| formula | space group | method | result |
|---|---|---|---|
| Li3Ni2N2 | Pmm2 | r2SCAN meta-GGA | density 3.28 g/cm³; cohesive energy 3.70 eV/atom; states at Fermi level 0.298 per eV per atom |
| rhombohedral AgAsF6 (silver hexafluoroarsenate) | R-3 | r2SCAN meta-GGA | density 4.40 g/cm³; energy above competing phases -117 meV/atom; cohesive energy 3.46 eV/atom |
| cubic TiMnBa2O6 | Fm-3m | r2SCAN meta-GGA | magnetisation 0.00 T |
| ScMn6GaPb5 | Pmm2 | r2SCAN meta-GGA | net magnetic moment 0.05 μB/atom |